Simulation summary

crystal & space group & method & result \\
\hline
tetragonal TlAgCd2Se4 & I-42m, #121 & r2SCAN with spin-orbit coupling & Rashba parameter at the conduction band minimum (r2SCAN) 0.27 eV Å; fraction of the CBM spin texture along a single axis (r2SCAN) 50 %; overall single-axis fraction of the CBM spin texture (r2SCAN) 50 %; valley splitting at the valence band maximum (r2SCAN) 0.000 meV \\
rhombohedral KIO3 & - & r2SCAN with spin-orbit coupling & Rashba parameter at the conduction band minimum (r2SCAN) 0.96 eV Å; valley splitting at the valence band maximum (r2SCAN) 0.000 meV \\